DFT results

r²SCAN gives C on Al's site next to Ge on Al's site in alpha-Al2O3 (R-3c) (charge 0, atom: Al with 6 O at 1.86 to 2.19 Å and 1 C at 2.10 Å, 2.1 Å from the defect) a ground-state Bader charge of Al of 2.51 e and a defect-induced change in the Bader charge on aluminum of -0.01 e. r²SCAN on r²SCAN+rVV10 geometries predicts that an Al atom (in C4H10Al; bonded to 2 C, and to 2 O of the surface) of the adsorbed product of the step O-H* + AlEt3 → O-AlEt2* + C2H6 on hydroxyl-covered hexagonal La$_{2}$O$_{3}$(0001) bearing 10.0 OH groups per square nanometer (surface coverage 0.83 nm⁻²) (remark: one of several forms of this termination; the surface is metastable, as it has a lower form; the product may have lower forms; a little less sure, as it converged slowly) has a Bader charge of Al with the core hole (hole charge included) of 2.56 e and a Bader electrons gained by the adsorbate upon core-hole creation (overestimates the charge transfer) of 0.29. r²SCAN gives Cu on Al's site in rhombohedral LaAlO3 (R-3c) (charge +2, atom: Al with 6 O at 1.86 to 1.99 Å, 3.9 Å from the defect) (remark: the ground state's spin is unsure) a ground-state Bader charge of Al of 2.52 e and a defect-induced change in the Bader charge on aluminum of 0.00 e. r²SCAN predicts that IrAl$_{3}$ (P6$_{3}$/mmc, #194) (Na$_{3}$As prototype) has a q$_{Bader}$(Al), site coordinated by 4 Ir + 7 Al of 1.88 e, an Ir Bader charge in its IrAl_11 coordination unit of -5.72 e and a q$_{Bader}$(Al), site coordinated by 3 Ir + 6 Al of 1.95 e.